{"compound": "3C-silicon carbide", "space_group": "F4̄3m, No. 216", "system": "defect pair of a P atom occupying a Si lattice site and a C monovacancy, 3C polytype, charge +2, spin 1/2, about C3v symmetry, nucleus: P with 3 C at 1.82 Å, part of the defect and with the most spin", "method": "HSE06", "remark": "the isotropic part lacks core polarization", "³¹P principal hyperfine coupling constant (smallest in magnitude) [MHz]": 886, "intermediate-magnitude principal value of the ³¹P hyperfine tensor [MHz]": 886, "strongest principal phosphorus-31 hyperfine coupling [MHz]": 1313}
{"compound": "gallium phosphide", "system": "defect pair of a P monovacancy and a H interstitial, charge +1, spin 1/2, about Cs symmetry, nucleus: P with 4 Ga at 2.35 to 2.38 Å, 2.37 Å from the atom with the most spin, mean of 2 alike", "method": "HSE06", "remark": "this charge is never the stable one; the isotropic part lacks core polarization", "³¹P principal hyperfine coupling constant (smallest in magnitude) [MHz]": 37.8, "intermediate-magnitude principal value of the ³¹P hyperfine tensor [MHz]": 40.3, "strongest principal phosphorus-31 hyperfine coupling [MHz]": 61.5}